Computed values

Formula; System; Theory; Remark; Result
bare α-Al2O3(0001); "surface Al atom (bonded to 3 O, and to C of the adsorbate; 0.7 Å above the adsorbate-free surface's top heavy atom) beside reacted SiMe3F (split into C2H6FSi (on Al and O) and CH3 (on Al)), coverage 0.73 per nm²"; HSE06 ΔSCF on r2SCAN+rVV10 geometries; "its lab check passed, but had no case like this; its calibration, in a metal, may not carry over; other products may be lower"; binding energy E_b of the aluminum 2p3/2 level with respect to the vacuum level of the surface without adsorbates (calibrated to one measured line) 77.98 eV
bare, unpassivated (110) RuAl; "surface Al atom (bonded to 6 Ru and 2 Al, and to F of the adsorbate; level with the adsorbate-free surface's top heavy atom; one of 2 alike) beside reacted CF3 (split into CF (on Ru) and 2 × F (on Al and Ru)), adsorbed at an areal density of 1.00/nm²"; r2SCAN ΔSCF on r2SCAN+rVV10 geometries; "its lab check passed, but had no case like this; its calibration, in a metal, may not carry over; other products may be lower"; Al 2p3/2 BE (vs. E_F, one-point calibration to experiment) 72.48 eV
bare AlN(10-10); "surface Al atom (bonded to 3 N, and to Cl of the adsorbate; level with the adsorbate-free surface's top heavy atom; Al-N 1.78 to 1.90 Å, Al-adsorbate Cl 2.36 Å; one of 2 alike) beside intact adsorbed HfCl4, coverage 1.08 per nm²"; r2SCAN ΔSCF on r2SCAN+rVV10 geometries; "its lab check passed, but had no case like this; its calibration, in a metal, may not carry over"; binding energy E_b of the aluminum 2p3/2 level with respect to the vacuum level of the surface without adsorbates (calibrated to one measured line) 78.09 eV
bare NiAl(110); "surface Al atom (bonded to 6 Ni and 2 Al, and to O of the adsorbate; 0.2 Å above the adsorbate-free surface's top heavy atom) beside reacted MoOCl4 (split into Cl3MoO (on Al and Ni) and Cl (on Al and Ni)), coverage 1.08 per nm²"; RPBE ΔSCF on r2SCAN+rVV10 geometries; "its lab check passed, but had no case like this; its calibration, in a metal, may not carry over; other products may be lower"; Al 2p3/2 BE (vs. E_F, one-point calibration to experiment) 72.97 eV